Computed values

Pd<sub>2</sub>SiS<sub>6</sub> (#12)
functional: r²SCAN+D3(BJ)
lowest photon energy hν with α ≥ 10 μm⁻¹: 1.316 eV
spectral reflectance at 589 nm: 48.31 %
real part of the complex refractive index at 589 nm: 4.527
extinction coefficient κ (λ = 589 nm): 2.117
real part of the complex refractive index at 193 nm: 1.958
extinction coefficient κ (λ = 193 nm): 0.956